Computed values

Q: What does r²SCAN give for CsNaOsO4 (I-4)?
A: The calculated bandgap is 1.4 eV.

Task: estimate the GGA-PBEsol result for Bi2WO6 (Aea2) ((100) plane strained biaxially by +2%).
Answer: calculated bandgap 2.2 eV

Task: estimate the LDA result for Ge2Sb2Se5 (P3m1).
Answer: calculated bandgap 0.0 eV

Task: estimate the HSE06+D3 result for Sb2Se2Te (R-3m).
Answer: calculated bandgap 0.8 eV

Task: estimate the LDA result for Fe2TeS6 (P4_2/mnm) (under 10 GPa pressure).
Answer: calculated bandgap 0.0 eV

Task: estimate the HSE06 result for Ti3Pt3GeSi2 (Imm2).
Answer: calculated bandgap 1.7 eV

Task: estimate the HSE06 result for PbOsF6 (R-3m) (remark: doubtful).
Answer: calculated bandgap 2.0 eV

Q: What does HSE06 give for Cu2ZnTiS2Se2 (C2)?
A: The calculated bandgap is 1.5 eV.

Q: What does HSE06+D3 give for C9H7N3OTe (P-1)?
A: The calculated bandgap is 2.5 eV.

Task: estimate the HSEsol result for MgGa6Al (P4/mmm) (under 10 GPa pressure).
Answer: calculated bandgap 0.0 eV

Q: What does WC give for Pd2Ge3 (P6_3/mmc)?
A: The calculated bandgap is 0.0 eV.

Task: estimate the HSE06 result for Ta2AgCo3Ni2 (Cmmm).
Answer: calculated bandgap 0.0 eV

Q: What does LDA give for Pt2Mo-type VNi2 (Immm) ([010]–[100] shear strain: +1.5%)?
A: The calculated bandgap is 0.0 eV.

Q: What does HSE06 give for Ag2ZnAsSeS3 (P1) (remark: doubtful: the cells may differ in a second way, such as a distortion that only some of them made, so their differences needn't come from the stated change)?
A: The calculated bandgap is 0.0 eV.

Task: estimate the TPSS result for Ge3C4 (C2/m).
Answer: calculated bandgap 0.7 eV

Task: estimate the GGA-PBEsol result for Ir2Co8NiPt (C2).
Answer: calculated bandgap 0.0 eV

Task: estimate the HSE06 result for ZnAl4P4S (R3m).
Answer: calculated bandgap 2.3 eV

Task: estimate the HSE06 result for Zr2Pt2GaBi (I-42d).
Answer: calculated bandgap 1.3 eV

Experimentally, TiO2 (C2/m) has a band gap of 3.0 eV (TiO2 (B), n-type).
Q: What does HSE06 give for TiO2(B) (C2/m)?
A: The calculated bandgap is 4.4 eV.

Task: estimate the TM result for Rh3Ni5 (I-4m2).
Answer: calculated bandgap 0.0 eV

Q: What does LDA (VWN) give for SnRe2S5Te (P3m1)?
A: The calculated bandgap is 0.0 eV.

Experimentally, ZrSSe (P-3m1) has a band gap of 1.46 eV (single crystal, n-type, approximate).
Task: estimate the HSE06+D3(BJ) result for ZrSSe (Pmn2_1).
Answer: calculated bandgap 1.1 eV

Task: estimate the r²SCAN result for tetragonal KMnF3 (I4/mcm) (+3% axial strain along [001] at fixed cross-section) (remark: not the ground state).
Answer: calculated bandgap 2.4 eV

Q: What does HSE06 give for IrIn2 (Fddd) (-2.25% axial strain along [100] at fixed cross-section)?
A: The calculated bandgap is 0.0 eV.

Task: estimate the optB88-vdW result for Mg2Pb5S5Se2 (Cm) (using the Mg2Cd5S5Se2 cell parameters).
Answer: calculated bandgap 0.8 eV

Task: estimate the TPSS result for Ba3W2N6 (I4/mmm).
Answer: calculated bandgap 0.0 eV

Task: estimate the LDA result for Y3AlO6 (R3) (under 9 GPa pressure).
Answer: calculated bandgap 4.5 eV

Q: What does HSE06 give for CdGeTeO6 (P312)?
A: The calculated bandgap is 3.7 eV.

Q: What does PBEsol+DMFT give for Cr2AgCu (P4/mmm)?
A: The calculated bandgap is 0.0 eV.

Task: estimate the HISS result for TiRhPtCu (Pmmm) (under 3 GPa pressure).
Answer: calculated bandgap 0.0 eV

Task: estimate the mBEEF result for Ga4NP2As (P3m1).
Answer: calculated bandgap 0.0 eV

Q: What does LDA give for NbAu7 (Fm-3m)?
A: The calculated bandgap is 0.0 eV.